Calculated properties

r²SCAN gives a Br substitutional on I (Br_{I}) in Cs2ThI6 (space group No. 164) (1 of 18 replaced) a substitutional energy of -0.6 eV.